compound	space group	case	functional	remark	result	measured
CaAu	Cmcm	neutral Ca vacancy (VCa), supercell size: 24 atoms, chemical potential limit: Au-rich	HSE06 hybrid DFT	doubtful: it includes the strain energy of another functional's geometry	formation energy 0.66 eV	-
CuNb2Se6	C2/m	isolated sheet, 1 layer thick	r²SCAN+D3(BJ)-ATM	-	formation energy -0.63 eV per atom	-
SrCaPt	F-43m	neutral antisite Ca on the Sr sublattice (CaSr), 48-atom cell, chemical potentials of the pure elements	SCAN+rVV10	doubtful: it includes the strain energy of another functional's geometry	formation energy -0.17 eV	-
Al2Te3	R-3	-	DFT (PBEsol)	-	formation energy -0.34 eV per atom	Al2Te3 (phase not stated): formation enthalpy -78 kcal/mol (298 K, combustion microbomb calorimetry)
NbNi3	P6_3/mmc	(0001) surface plane, 8.5 Å thick film	MS-PBEl	doubtful: it includes the strain energy of another functional's geometry	surface energy 2.27 J/m²	-
Ta3W3C2N4	P3m1	P at the N position (PN) (site 3 of 4), on 1 of 16 sublattice sites	DFT (PBEsol)	-	substitution energy 2.73 eV	-
HfSn3S5Se3	Pm	sheet, 2 layers	HISS	-	computed smallest direct gap 1.902 eV; hole mass (harmonic mean over directions) 0.316 m_e	-
Sc3As2S	Immm	-	DFT (PBEsol)	-	bulk modulus 97 GPa	-
AgCl	R3m	(11-20) surface plane, 8.4 Å thick film	HSE12	-	computed band gap 3.43 eV	bulk AgCl (Fm-3m): band gap 3.2 eV (298 K)
ordered GeS0.25Se0.5Te0.25	Pm	isolated sheet, 3-layer stack	r²SCAN+rVV10+SOC	doubtful	ionization energy 4.61 eV	-
PdPtGe	I-4m2	(100) surface plane, 4.0 Å thick film	PBEsol+DMFT	-	largest lasting moment of a d shell in the paramagnet 0.021 μB; largest instantaneous moment of a d shell 0.698 μB; mass enhancement of the quasiparticles 1.011	-
ordered Ba0.5Sr1.5MgS2Br2	Amm2	-	HSE06 hybrid DFT	-	mean distance from Sr to its 14 nearest neighbours 3.534 Å	-
ordered K2Na0.5Li0.5BP2	Cm	-	SOGGA	-	hole mass (harmonic mean over directions) 1.038 m_e; energy of mixing from K2NaBP2 and K2LiBP2 in the C2/m structure 5.004 meV/atom	-
langasite-type Ba3Ga3Si2TaO14	-	Ge at the Ga position (GeGa), on 1 of 6 sublattice sites	HSE06 hybrid DFT	-	computed widest gap near the Fermi level 3.255 eV; computed gap between filled and empty levels 1.446 eV; net spin moment of the cell 1 μB; largest spin moment on one atom 0.183 μB	-
skutterudite RhAs3	-	Ru at the Rh position (RuRh), on 1 of 8 sublattice sites	DFT (PBEsol)	-	computed gap between filled and empty levels 0.000 eV	-
Zr2AuAl3	R-3m	-	TM	-	density of states within about 0.4 eV of the Fermi level 0.710 states/eV per atom	-